Calculated properties

| compound | case | method | remark | isotropic part of the ⁸⁹Y hyperfine tensor [MHz] | ⁸⁹Y dipolar hyperfine coupling constant T (A∥ = A_iso + 2T) [MHz] |
|---|---|---|---|---|---|
| cubic yttrium(III) oxide | iron replacing yttrium (Fe(Y)), charge +2, spin 3/2, on the Y site with 6 O at a mean 2.28 Å, about S6 symmetry, nucleus: Y with 6 O at 2.21 to 2.42 Å, 3.47 Å from the atom with the most spin, mean of 6 alike | DD-PBE0 on HSE06 geometries | hardly checked against measurements for such a metal; the isotropic part lacks core polarization | -2.31 | -0.34 |
| monoclinic hafnium dioxide | complex of yttrium replacing hafnium and yttrium replacing hafnium (Y(Hf)–Y(Hf)), charge -1, spin 1/2, about C1 symmetry, nucleus: Y with 7 O at 2.17 to 2.34 Å, part of the defect, 2.33 Å from the atom with the most spin | r2SCAN on HSE06 geometries | a lower, rearranged state exists; the isotropic part lacks core polarization | 4.08 | 0.15 |
| alpha-aluminium oxide | complex of carbon replacing oxygen and yttrium replacing aluminum (C(O)–Y(Al)), charge +3, spin 1/2, about C1 symmetry, nucleus: Y with 9 O at 2.01 to 3.01 Å and 1 C at 2.31 Å, part of the defect, 2.31 Å from the atom with the most spin | HSE06 | the isotropic part lacks core polarization | -13.3 | -2.65 |